Calculated properties

Au6GaSb2 (space group C2/m) by r2SCAN => colour CIELAB (L*) 87, colour CIELAB (a*) 0.00, colour CIELAB (b*) 3, colour CIELAB (C*) 3
La2AsS (space group R-3m) by r²SCAN+rVV10 => colour CIELAB (L*) 56, colour CIELAB (a*) -9, colour CIELAB (b*) -6, colour CIELAB (C*) 11
orthorhombic Ni$_{2}$CuIn (space group Pmmn) by r2SCAN => colour CIELAB (L*) 79, colour CIELAB (a*) 0.00, colour CIELAB (b*) 5, colour CIELAB (C*) 5
trigonal Pt$_{2}$InSe$_{3}$ (space group P$\bar{3}$m1) by r2SCAN => colour CIELAB (L*) 73, colour CIELAB (a*) 1, colour CIELAB (b*) -1, colour CIELAB (C*) 1
tetragonal Ba$_{2}$Ag$_{4}$Ga$_{3}$Sn (space group P$\bar{4}$m2) by r2SCAN => colour CIELAB (L*) 85, colour CIELAB (a*) -4, colour CIELAB (b*) 9, colour CIELAB (C*) 10
CsC6 (space group P63/mmc) by r2SCAN => colour CIELAB (L*) 78, colour CIELAB (a*) -15, colour CIELAB (b*) 65, colour CIELAB (C*) 67
tetragonal Cu$_{3}$InSe$_{4}$ (space group I$\bar{4}$2m) by r2SCAN => colour CIELAB (L*) 40, colour CIELAB (a*) -15, colour CIELAB (b*) -16, colour CIELAB (C*) 22
rhombohedral Ba$_{3}$Pt$_{7}$Sn$_{2}$ (space group R$\bar{3}$m) by r2SCAN => colour CIELAB (L*) 78, colour CIELAB (a*) 3, colour CIELAB (b*) 7, colour CIELAB (C*) 7
orthorhombic Ca$_{3}$Pd$_{4}$P$_{4}$ (space group Pmmm) by r2SCAN => colour CIELAB (L*) 66, colour CIELAB (a*) 6, colour CIELAB (b*) 0.00, colour CIELAB (C*) 6
LaNiPdSnSb (space group P4/nmm) by r2SCAN => colour CIELAB (L*) 73, colour CIELAB (a*) 2, colour CIELAB (b*) 7, colour CIELAB (C*) 8
hexagonal TiPtGa (space group P6$_{3}$/mmc) by r2SCAN => colour CIELAB (L*) 78, colour CIELAB (a*) -1, colour CIELAB (b*) 5, colour CIELAB (C*) 5
tetragonal Y$_{5}$CuTe$_{4}$ (space group I4/m) by r²SCAN+rVV10 => colour CIELAB (L*) 60, colour CIELAB (a*) 6, colour CIELAB (b*) 2, colour CIELAB (C*) 6